Task: estimate the GGA-PBEsol result for orthorhombic Al₃PAs₂ (space group Cmc2₁, #36).
Answer: longest distance from P to its first shell of neighbours 2.384 Å

Task: estimate the r²SCAN result for Ga3PAs2 (space group Cc) (+0.75% biaxial strain in the (010) plane).
Answer: longest distance from P to its first shell of neighbours 2.393 Å and strain normal to the (010) plane -0.367 %

Q: What does LDA give for orthorhombic Al₃P₂As (space group Imm2, #44) (biaxial ε_∥ = +0.8%, (001) plane)?
A: The longest distance from P to its first shell of neighbours is 2.373 Å and the strain normal to the (001) plane is -0.838 %.

Task: estimate the GGA-PBEsol result for monoclinic Ga₄Al₄P₃As₅ (space group Pm, #6) (-1.6% [010] uniaxial strain).
Answer: longest distance from P to its first shell of neighbours 2.387 Å and mean transverse strain 0.374 %

Q: What does GGA-PBEsol give for orthorhombic GaAlPAs (space group Pmm2, #25) (biaxial ε_∥ = +0.5%, (001) plane)?
A: The longest distance from P to its first shell of neighbours is 2.385 Å and the strain normal to the (001) plane is -0.486 %.

Q: What does GGA-PBE give for triclinic Mg₂Zn₂Si₄P₃N₅ (space group P1, #1)?
A: The longest distance from P to its first shell of neighbours is 2.413 Å.

Task: estimate the GGA-PBE result for orthorhombic TaNbAsP (space group Imm2, #44) (at p = 10 GPa).
Answer: longest distance from P to its first shell of neighbours 2.531 Å and change in volume -4.885 %

Q: What does LDA give for monoclinic Nb₄AsP₃ (space group Cm, #8) (biaxial ε_∥ = +1%, (001) plane)?
A: The longest distance from P to its first shell of neighbours is 2.542 Å and the strain normal to the (001) plane is -0.859 %.

Q: What does GGA-PBEsol give for In7P4As3 (space group Cm) (+1.2% biaxial strain in the (001) plane)?
A: The longest distance from P to its first shell of neighbours is 2.577 Å and the strain normal to the (001) plane is -0.800 %.

Q: What does GGA-PBE give for orthorhombic K₂MnPI (space group Ima2, #46) (biaxial ε_∥ = +1%, (100) plane) (remark: not the ground state)?
A: The longest distance from P to its first shell of neighbours is 2.368 Å and the strain normal to the (100) plane is -0.621 %.

Task: estimate the GGA-PBEsol result for orthorhombic Sr₃P₄ (space group Fdd2, #43).
Answer: longest distance from P to its first shell of neighbours 2.306 Å

Task: estimate the GGA-PBE result for Ga2AlPAs2 (space group Imm2).
Answer: longest distance from P to its first shell of neighbours 2.404 Å

Q: What does r²SCAN give for monoclinic Cd₄P₆ICl (space group C2, #5) (biaxial ε_∥ = +1.6%, (010) plane)?
A: The longest distance from P to its first shell of neighbours is 2.206 Å and the strain normal to the (010) plane is -1.298 %.

Q: What does GGA-PBE give for monoclinic Nb₃AsP₂ (space group Cm, #8) (biaxial ε_∥ = +1.5%, (001) plane)?
A: The longest distance from P to its first shell of neighbours is 2.595 Å and the strain normal to the (001) plane is -1.191 %.

Task: estimate the GGA-PBE result for Ta2Nb4AsP5 (space group Cm) (+1% uniaxial strain along [001]).
Answer: longest distance from P to its first shell of neighbours 2.575 Å and mean transverse strain -0.347 %

Task: estimate the GGA-PBEsol result for orthorhombic AlB₂P₂As (space group Imm2, #44) (-1% [010] uniaxial strain).
Answer: longest distance from P to its first shell of neighbours 2.025 Å and mean transverse strain 0.156 %

Q: What does GGA-PBEsol give for orthorhombic TaNbP₂ (space group Pmm2, #25)?
A: The longest distance from P to its first shell of neighbours is 2.526 Å.

Task: estimate the r2SCAN+D3(BJ) result for orthorhombic boron thiophosphate (space group I222, #23) (biaxial ε_∥ = +2.4%, (001) plane).
Answer: longest distance from P to its first shell of neighbours 2.051 Å and strain normal to the (001) plane -2.530 %

Q: What does GGA-PBE give for monoclinic In₄GaAlP₆ (space group Pm, #6) (-3% [100] uniaxial strain)?
A: The longest distance from P to its first shell of neighbours is 2.580 Å and the mean transverse strain is 0.803 %.

Task: estimate the GGA-PBEsol result for orthorhombic Ga₂B₃P₅ (space group Imm2, #44).
Answer: longest distance from P to its first shell of neighbours 2.046 Å

Q: What does GGA-PBEsol give for monoclinic LaAsP₂ (space group C2/m, #12) (biaxial ε_∥ = -3%, (010) plane)?
A: The longest distance from P to its first shell of neighbours is 2.431 Å and the strain normal to the (010) plane is 3.180 %.

Task: estimate the GGA-PBEsol result for MnP-type FeP (space group Pnma) (+4.5% biaxial strain in the (001) plane).
Answer: longest distance from P to its first shell of neighbours 2.695 Å and strain normal to the (001) plane -2.844 %

Task: estimate the GGA-PBEsol result for orthorhombic dicobalt phosphide.
Answer: longest distance from P to its first shell of neighbours 2.500 Å

Task: estimate the GGA-PBE result for orthorhombic In₄AlP₅ (space group Imm2, #44) (at p = 2 GPa).
Answer: longest distance from P to its first shell of neighbours 2.559 Å and change in volume -2.854 %